At the r²SCAN+rVV10 level, one Cd atom on free-standing monolayer 1H-MoSe2 with two neighbouring empty Se columns (remark: this method missed its lab check) shows an E_bind at the most favourable binding site, free-atom reference, positive when bound of 1.19 eV, an E_TS (through-sheet penetration, free atom = 0) of -0.24 eV, an adsorption energy at the most stable site relative to bulk Cd, negative if more stable than the bulk of 0.14 eV, an energy at the through-sheet saddle point with respect to bulk cadmium of 1.09 eV, a ΔE_min (ref. adatom on pristine sheet) of -0.94 eV and a saddle-point energy for permeation through the sheet, relative to an adatom on the pristine sheet of 0.01 eV.
At the r²SCAN+rVV10 level, zinc blende ZnO with Na on 4.17% of the cation sites and compensating vacancies on 2.08% of the O sites (stress-free, one quasi-random Zn46Na2O47 cell) shows a crystal volume per cation-sublattice site of 23.71 Å^3.
According to transition-state theory on r²SCAN+rVV10, the reaction Ti-O + H2 → Ti-H + H-O of one molecule with one Ti-O bond in a-SrTiO3 (one representative bond, r = 1.99 Å, attacked atom Ti (neighbors O ×5), leaving atom O (neighbors Ti ×2, Sr ×2, angles to the bond 86°/97°/101°)) (remark: not checked against measurements; a learned potential made the glass; other bonds change too; the search is unsure in glasses with a metal; reducing the cations instead may be far more favourable; rough, as the saddle's unstable mode wasn't resolved; no tunnelling or back reaction) has a log₁₀ of the pseudo-first-order rate constant per bond in s⁻¹, in equilibrium with gas at 1 bar and 400 °C of -7.5 and a log₁₀ of the pseudo-first-order rate constant per bond in s⁻¹, in equilibrium with gas at 1 bar and 900 °C of -1.6.
According to r²SCAN+rVV10, the etch step (*Si)2(*SiF)SiF + Br(g) → (*Si)2SiBrF + *SiF• (Br• breaking the Si-Si dimer bond) on Si(100)-(2×1) slab fully F-capped at the dimers, one F per dimer atom (surface unit cell of 1.18 nm²) (remark: this method missed its lab check on barriers; no saddle was found; semilocal DFT tends to lower or remove radicals' barriers) has a reaction barrier with respect to the path's starting point of 0.00 eV.
At the DFT-r2SCAN level, Ca_{Hf}–Sn_{Hf} in monoclinic hafnium oxide (charge -2, atom: O with 1 Sn at 1.97 Å, 1 Hf at 2.04 Å and 1 Ca at 2.23 Å, 2.0 Å from the defect) shows a ground-state Bader charge of O of -1.29 e and a change in O Bader charge relative to the perfect crystal of 0.00 e.
According to DFT-r2SCAN, W at the coincidence interface of Ir(111) with N-terminated TiN(111) (one solute atom per 1.02 nm², matched at 16:13 surface cells, rotated by 13.9°, TiN strained by 0.8% and 0.8%) (remark: not checked against measurements; an idealized interface, with no sites tried inside the TiN) has a min E_seg vs. substitutional solute in bulk Ir (E_seg < 0: segregation favored) of -0.50 eV.
According to DFT-r2SCAN, a substrate-free layer, 1.09 nm thick, parallel to the (112) plane of NbP (niobium phosphide) [I41md, no. 109] (asymmetric slab of 10 atomic layers, ordered F adlayer (3.4 atoms/nm²) on the Nb-terminated top surface) (remark: magnetic here, unlike the bulk, perhaps spuriously) has a F height above the topmost atom of the film of 1.41 angstrom and a shortest F–Nb adsorbate–substrate distance of 2.16 angstrom.
At the DFT-r2SCAN level, the 180° domain wall on (010) in polar orthorhombic (Pca21) ZrO2 (Pbca-like wall (tetragonal mode reversed, polar layers in register), ε_a = 0%, ε_b = -3%) (remark: not checked against measurements) shows a σ_DW of -51.4 mJ/m², a wall-migration barrier for the entire wall advancing one step, each O staying in its own cation tetrahedron of 516.1 mJ/m² and a ΔP across the wall (O staying in its cation tetrahedron) of 116.6 μC cm⁻².
At the r²SCAN with a full core hole level, an O atom (neighbours Zn at 1.89 Å (which has 4 O), In at 2.04 Å (4 O), In at 2.20 Å (6 O)) in amorphous phase of In-Ga-Zn-O with 2:3:1 cation stoichiometry (defect-free, melt-quenched sample 3, broadened by 1 eV, energy scale aligned to the experimental peak of ZnO) (remark: such values missed their lab check; a learned potential made the glass) shows an E_onset (O K-edge, σ = 0.25 Mb) of 530.45 eV, a centre of gravity of the oxygen K-edge X-ray absorption spectrum over 528–548 eV of 538.47 eV, an oxygen K-edge absorption peak energy (1st of 3 peaks) of 532.4 eV, an O K-edge absorption peak energy (2nd of 3 peaks) of 537.7 eV and an O K-edge XANES peak position (peak 3 of 3) of 542.1 eV.
At the transition-state theory on r²SCAN+rVV10 level, the reaction SiH4(g) → SiH3* + H* (dissociative adsorption; SiH3 goes to the Al atom and H to the N atom) at two top atoms that face each other across a trough (bare Al and bare N) on clean AlN (10-10) facet (surface cell area 1.23 nm²) (remark: this method missed its lab check on barriers) shows a common logarithm of the barrier-crossing frequency per free site, in s⁻¹, from the gas at 1 Torr and 1100 °C of 3.3, a common logarithm of the barrier-crossing frequency per free site, in s⁻¹, from the gas at 1 Torr and 1350 °C of 3.4, a common logarithm of the barrier-crossing frequency per free site, in s⁻¹, from the gas at 1 Torr and 1600 °C of 3.6, a log k (base 10, s⁻¹) referenced to the adsorbed state, T = 1100 °C of 10.6, a log k (base 10, s⁻¹) referenced to the adsorbed state, T = 1350 °C of 10.9 and a log k (base 10, s⁻¹) referenced to the adsorbed state, T = 1600 °C of 11.1.
According to LAK on r²SCAN geometries, an H atom (neighbours Ga at 1.62 Å (which has 3 O), Zn at 1.84 Å (3 O); nearest O at 2.77 and 2.85 Å) at an O vacancy holding one H (charge +1; as H on metal; the missing O was bonded to 1 Ga and 3 Zn; nearest metals Ga at 1.8 Å, Zn at 2.3 Å, Zn at 2.4 Å, Zn at 2.5 Å and Zn at 3.6 Å) in Ga-Zn-O in the amorphous phase (Ga:Zn at. ratio 1:2) (remark: such values missed their lab check, which had only other elements; a learned potential made the glass) has a C_Q(²H) of 0.092 MHz and a η_Q of 0.03.
According to rev-vdW-DF2 on r²SCAN+rVV10 geometries, one Mg atom on free-standing monolayer 1H-MoTe2 with two Te vacancies, one in each face and as close as they can be (remark: the same calculation in r2SCAN+rVV10 missed its lab check; at its deepest site the atom has taken the place of one Mo, which it pushed off) has an E_bind at the most favourable binding site, free-atom reference, positive when bound of 0.89 eV and a ΔE_min (ref. adatom on pristine sheet) of -0.61 eV.
At the ωB97M-V/SMD//B3LYP-D4 level, the intermediate in the aqueous cleavage of the Si-O bond of Si(OSiH3)2(O⁻)-OSiH3 (a cluster model of SiO2 in an alkali) by HF (3 further explicit waters, etchant at 1 mol/L, associative path; at this point: adduct) shows a bond order (Wiberg) of the Si–O linkage to the departing fragment of 0.52, an intrinsic atomic orbital partial charge on the central silicon atom of 1.90 e, a charge of the departing O atom in the intrinsic atomic orbital basis of -1.01 e and a Si-F WBO (newly formed bond) of 0.47.
According to binary-encounter-Bethe (BEB) theory on G0W0 levels//ωB97X-D3(BJ), gaseous CuCp2 (name: bis(cyclopentadienyl)copper) (remark: not checked against measurements) has a peak value of the total electron ionisation cross-section Q_ion of 27.8 Å² and an electron energy at the ionization cross section maximum of 77 eV.
According to r²SCAN ΔSCF on r²SCAN+rVV10 geometries, a C atom (in C12H31MoN4; bonded to 3 H and N; C-N 1.46 Å; one of 3 alike) of reacted Mo(NtBu)2(NMe2)2 (turned into C12H31MoN4 (with H from the slab, on O)) on amorphous Al2O3 surface with OH at an areal density of 7.2 nm⁻² (areal coverage of 0.45 per square nanometer) (remark: not checked against measurements; one small patch, and a learned potential made the glass; the surface is metastable, as it has a lower form; other products may be lower) has a C 1s XPS binding-energy shift relative to C bonded to 3 H and N in gaseous (tBuN)2(Me2N)2Mo of -0.16 eV, an initial-state part of the C 1s shift (relative to C bonded to 3 H and N in gaseous Mo(NtBu)2(NMe2)2) of 0.65 eV and a final-state (screening) part of the C 1s shift (relative to C bonded to 3 H and N in gaseous Mo(NtBu)2(NMe2)2) of -0.81 eV.
At the r²SCAN+rVV10 level, the reaction Si-F + H2S → Si-SH + HF of one molecule with one Si-F bond in fluorinated silica glass (SiOF) at 7 at.% F (simulated as Si36F8O68) (at one 1.58 Å bond picked as typical, with the attacked Si bonded to F at 1.58, O at 1.61, O at 1.61 and O at 1.61 Å, and the leaving F to 1 Si, in the product) (remark: the glass is a bond-switching model) shows a net Bader charge of the silicon atom under attack of 3.14 e and an AIM charge on the sulfur atom from the reactant molecule of -0.66 e.